Simulation summary

## H-Si(111) surface with each top Si atom singly terminated, etch step (*Si)SiH2(OH) + H(g) → *Si• + SiH3(OH)(g) (H• breaking the last Si-Si back bond), 1.15 nm² cell
r2SCAN+rVV10 results
remark: its k-points omit Γ, so the gap may be too wide
HOMO level of the slab before the etch step (E_vac = 0): -5.25 eV
slab LUMO energy vs. vacuum before the reaction step: -3.82 eV
highest occupied eigenvalue of the reacted slab, referenced to the vacuum level, with no gas-phase products present: -5.06 eV
vacuum-referenced energy of the slab's lowest unoccupied state after reaction and desorption of any volatile product: -3.95 eV